DFT results

1. Al3KSi2F18 (#164): r2SCAN meta-GGA E_f -3.60 eV/atom
2. L21 AlTaCo2, (211) surface: r2SCAN meta-GGA WF 4.07 eV
3. Cd2C2O3SI4 (#1): r2SCAN meta-GGA bulk modulus 6 GPa
4. Ge34Sb5 (#2), (001) surface: RPBE (remark: relaxed again to a volume 9% larger than its try's) E_ad of H using RPBE -0.11 eV, adsorption energy of OH calculated with the RPBE functional -0.14 eV, RPBE adsorption energy difference ΔE_H − ΔE_OH 0.04 eV
5. Ge11MoTe8Se4 (#156): r2SCAN+rVV10 maximum atomic magnetic moment μ_max 2.34 Bohr magnetons, volume magnetization μ_0M 0.08 T, magnitude of the spin polarisation of the Fermi-level density of states 93 %, magnetic energy difference ΔE = E_other − E_FM (lowest-energy other order) 22 meV per magnetic atom
6. Ta6SrO16 (#38): r2SCAN meta-GGA E_f -3.17 eV/atom
7. InZnAsSe (#31): r2SCAN meta-GGA V/N 25.6 Å³/atom
8. FeMnB2 (#26): r2SCAN meta-GGA bulk modulus 192 GPa
9. Mn4O7 (#148): r2SCAN+U calculated band gap 1.98 eV
10. GaTi2Hf (#164): r2SCAN meta-GGA V/N 17.6 Å³/atom
11. AgCuTa2O6 (C2/m), (001) surface: r2SCAN meta-GGA γ_surf 0.75 J m-2
12. TaIrTi8O20 (#82): r2SCAN meta-GGA calculated band gap 0.99 eV